When Br on N's site in wurtzite GaN in P63mc (charge +2) is calculated with DFT (r2SCAN), the Br self-force constant (same in all directions) is 11.5 eV/Å².
When Br on a lattice site (Br$_{Si}$) in elemental silicon (net charge +1 e) is calculated with DFT (PBEsol) (remark: rough, as its electronic state depends on the k-points), the on-site IFC of Br (softest axis) is 1.8 eV/Å², the middle eigenvalue of the on-site force-constant matrix of Br is 1.8 eV/Å² and the largest eigenvalue of the on-site force-constant matrix of Br is 2.3 eV/Å².